Calculated properties

Within HSE06, BaO (F$\bar{4}$3m) is found to have a calculated band gap E$_g$ of 3.59 eV. Experiment gives BaO (cubic, Fm-3m) a band gap of 3.8 eV (300 K).
Within r2SCAN0, Cd3SSeTe (Imm2) is found to have a calculated band gap E$_g$ of 2.29 eV.
Within HSE06, ScAu$_2$Zn (P4/mmm) is found to have a calculated band gap E$_g$ of 0.00 eV.
HfZrTi$_2$Ni$_4$Ge$_4$ (Pm) (under +1.12% shear between [010] and [001]) was studied in N12-SX (remark: doubtful: the k-points may have missed a band edge, or a crossing of bands), where its calculated band gap E$_g$ equals 0.79 eV.
Within PBEsol0, NH$_4$At (Imm2) (-1% biaxial strain parallel to (001)) is found to have a calculated band gap E$_g$ of 4.46 eV.
1T-HfSe$_2$ (under +2.4% shear between [1$\bar{1}$00] and [11$\bar{2}$0]) was studied in rev-vdW-DF2, where its calculated band gap E$_g$ equals 0.23 eV. In the lab, HfSe2 (P-3m1) shows a band gap of 1.13 eV (n-type).
CrCoNi$_2$ (P4/mmm) (in the CrCoPt$_2$ lattice) was studied in HISS (remark: doubtful: it relaxed to a cell whose proportions differ from the given one's by over 8%), where its calculated band gap E$_g$ equals 0.00 eV.
CoGe$_2$ (Pnnm) (in the IrGe$_2$ lattice) was studied in PBEsol, where its calculated band gap E$_g$ equals 0.00 eV. Experiment gives unstrained CoGe2 (phase not stated) a band gap of 0 eV (metallic, no gap).